First-principles data

Within RPBE//r2SCAN+rVV10, the reaction O-Ru(EtCp)* + H2O + H2O → O-Ru(OH)* + EtCpH + H2O (co-reactant's ligand exchange; following O-H* + Ru(EtCp)(dmpd) → O-Ru(EtCp)* + Hdmpd; the grafted Ru is bonded to one O and one OH of the surface; dmpd = 2,4-dimethylpentadienyl) on SiO$_2$(101) surface (α-cristobalite) bearing 4.9 OH/nm² as single silanols (in-plane supercell area 1.63 nm²) (remark: not checked against measurements) is found to have a coadsorption energy of the two molecules prior to reaction (negative when bound) of -0.83 eV. The etch step (*Si)(*SiH)2SiF + HF(g) + HF(g) → (*SiH)2SiF2 + *SiH + HF(g) (HF breaking the Si-Si back bond, with a second HF as the proton's relay) on Si(110) surface with each topmost Si atom bonded to one H atom (A$_{cell}$ = 1.25 nm²) was studied in HSE06-D3(BJ)//r2SCAN+rVV10 with a ωB97M-V cluster correction (remark: not checked against measurements), where its coadsorption energy E$_{coads}$ of both reactant molecules (negative = bound) equals -0.64 eV, its reaction energy ΔE$_r$ (free reactants → free products) equals -1.02 eV, its energy change on forming the adsorbed products from the separated reactants equals -1.24 eV and its energy required to desorb the volatile reaction product equals 0.22 eV. Within rev-vdW-DF2//r2SCAN+rVV10, the etch step (*N)2(*NH)SiF + H2O(g) + H2O(g) → (*N)2SiF(OH)···*NH2 + H2O(g) (H2O adding across the Si-N back bond (to *NH), with a second H2O as the proton's relay) on β-Si$_3$N$_4$(0001) with surface densities of 6.0 NH$_2$/nm² and 6.0 NH/nm² (1.50 nm² slab cell) (remark: not checked against measurements) is found to have a coadsorption energy of the two molecules before reaction (negative = bound) of -0.89 eV, a reaction energy ΔE = E(separated products) − E(separated reactants) of 0.61 eV, an energy of the adsorbed product state with respect to the separated reactants of 0.20 eV and a desorption energy of the gaseous reaction product of 0.42 eV. Within r2SCAN+rVV10, the etch step (*Ge)2(*GeH)Si(OH) + HF(g) + HF(g) → (*Ge)2(*GeH)SiF + HF(g) + H2O(g) (HF replacing OH, with a second HF as the proton's relay) on Si$_{0.5}$Ge$_{0.5}$(100) surface with OH on the Si atom and H on the Ge atom of every dimer, on alternating sides of the dimer row (cleavage of the 1.66 Å bond of the Si initially coordinated by O at 1.66 Å and Ge at 2.39, 2.39 and 2.46 Å, cell area 1.22 nm²) (remark: not checked against measurements; one random arrangement of the alloy) is found to have a coadsorption energy E$_{coads}$ of both reactant molecules (negative = bound) of -1.21 eV, a reaction energy ΔE$_r$ (free reactants → free products) of -0.38 eV, an energy change on forming the adsorbed products from the separated reactants of -1.33 eV and a combined desorption energy of the two volatile products of 0.95 eV.